DFT results

In₂SeS (P-6m2), -0.8% biaxial strain in the (0001) plane | PBE+D3(BJ) | cell volume per atom 27.4 Å³ per atom